Computed values

GGA-PBEsol gives MgZn2O3 (P3m1) (+1.5% uniaxial strain along [0001]) a mean atomic volume of 12 Å3/atom.